DFT results

We ran DFT-r2SCAN on an O atom (bonded to 1 In, 1 Ga and 2 Zn; 2.61 Å from the defect) at an O vacancy (charge +2; the missing O was bonded to 1 In, 1 Ga and 2 Zn; nearest metals Zn at 2.0 Å, Ga at 2.1 Å, Zn at 2.1 Å, In at 2.9 Å and Zn at 3.1 Å) in low-density amorphous InGaZnO4 (4.75 g/cm³) (remark: not checked against measurements; a learned potential made the glass; without the cell's charged background, about 0.2 eV higher per unit of positive charge; with the core hole its sign may differ) and found that its initial-state O 1s core-level shift (CLS) from the mean O binding energy in the defect-free film is 0.03 eV and its defect-induced initial-state shift in the O 1s binding energy of the same atom is -0.03 eV.